Calculated properties

Calculations on SrS3 in P-421m with r²SCAN yield a hole effective mass (harmonic mean over directions) of 1.313 m₀.